| formula | symmetry | system | theory | remark | result |
|---|---|---|---|---|---|
| tetragonal Hf<sub>3</sub>Ru<sub>2</sub>Pd | P4/mmm, #123 | (110) face, 9.0 Å thick film | rev-vdW-DF2 | - | DOS near E<sub>F</sub> (about ±0.2 eV) 0.693 states/eV per atom |
| tetragonal Ag<sub>2</sub>Cu | P4/nmm, #129 | (101) face, 8.2 Å thick film | r2SCAN meta-GGA | - | DOS near E<sub>F</sub> (about ±0.2 eV) 0.305 states/eV per atom |
| tetragonal TiPd<sub>2</sub> | I4/mmm, #139 | (001) face, 4.3 Å thick film | DFT-LDA | - | DOS near E<sub>F</sub> (about ±0.2 eV) 1.036 states/eV per atom |
| Co3PtPd | R3m | (11-20) surface, 7.9 Å film | DFT-LDA | - | DOS near E<sub>F</sub> (about ±0.2 eV) 1.154 states/eV per atom; spin polarization around the Fermi energy -67.17 %; largest single-site spin moment (m<sub>max</sub>) 2.030 μB |
| tetragonal CaLa<sub>4</sub>Au<sub>5</sub> | P4/mmm, #123 | (101) face, 10.8 Å thick film | r2SCAN+SOC | - | DOS near E<sub>F</sub> (about ±0.2 eV) 0.803 states/eV per atom |
| tetragonal PdAgZn<sub>2</sub> | P4/mmm, #123 | (110) face, 8.0 Å thick film | vdW-DF2 | doubtful | DOS near E<sub>F</sub> (about ±0.2 eV) 0.321 states/eV per atom |
| WGe2 | - | (101) film, about 12 Å thick, with Al for the outermost Ge | DFT (PBEsol) | - | DOS near E<sub>F</sub> (about ±0.2 eV) 0.565 states/eV per atom |
| tetragonal Ni<sub>5</sub>Ga<sub>2</sub>Si | I4/mmm, #139 | (100) face, 3.6 Å thick film | r2SCAN+rVV10 | doubtful | DOS near E<sub>F</sub> (about ±0.2 eV) 0.698 states/eV per atom |